First-principles data

| Crystal | Symmetry | System | Functional | Remark | Isotropic hyperfine parameter a for ²⁷Al [MHz] | ²⁷Al anisotropic hyperfine constant b (A∥ = a + 2b) [MHz] |
|---|---|---|---|---|---|---|
| 2H-AlN | - | Hf(Al)–Ga(Al) complex, charge 0, spin 1/2, about C1 symmetry, nucleus: Al with 4 N at 1.87 to 1.90 Å, 5.34 Å from the atom with the most spin | PBEsol on HSE06 geometries | the isotropic part lacks core polarization | 31.5 | 0.98 |
| α-Al2O3 | R-3c | C on Al's site next to Ga on Al's site, charge +2, spin 1/2, about C1 symmetry, nucleus: Al with 6 O at 1.86 to 2.02 Å, 2.02 Å from the atom with the most spin | HSE06 | the isotropic part lacks core polarization | -10.3 | 0.93 |